Calculated properties

| Formula | Theory | Remark | log10 k_f(200 °C) in s⁻¹ | log10 k_f(300 °C) in s⁻¹ | log10 k_f(400 °C) in s⁻¹ | log10 k_b (s⁻¹ per site, unit coverages) at 300 °C |
|---|---|---|---|---|---|---|
| CH₃C(CH)OH(ads) → CH₃C(C)OH(ads) + H(ads) on the Ir(211) surface | harmonic transition-state theory on r²SCAN+rVV10//rev-vdW-DF2 | the same calculation in rev-vdW-DF2 missed its lab check on barriers | 6.6 | 7.7 | 8.4 | 3.5 |